Computed values

compound, case, functional, remark, initial-state Ga 1s core-level shift (CLS) from the mean Ga binding energy in the defect-free film [eV], "Ga 1s BE shift (initial state only, same atom, defective minus pristine) [eV]"
amorphous form of InGaZnO4, "Ga atom (bonded to 4 O; 2.97 Å from the defect) at interstitial H (charge -1; as H on metal; nearest metals Zn at 1.7 Å, Zn at 1.8 Å, Ga at 3.0 Å, Ga at 3.0 Å and Zn at 3.2 Å)", r2SCAN, "not checked against measurements; a learned potential made the glass; usually not the lowest form at this charge; without the cell's charged background, about 0.2 eV higher per unit of positive charge; with the core hole its sign may differ", 0.15, 0.01
amorphous form of Ga2O3, "Ga atom (bonded to 5 O; 3.96 Å from the defect) at an O vacancy (charge +2; the missing O was bonded to 3 Ga; nearest metals Ga at 2.3 Å, Ga at 2.4 Å, Ga at 2.7 Å, Ga at 3.0 Å and Ga at 3.3 Å)", r2SCAN, "not checked against measurements; a learned potential made the glass; without the cell's charged background, about 0.2 eV higher per unit of positive charge; with the core hole its sign may differ", 0.77, -0.15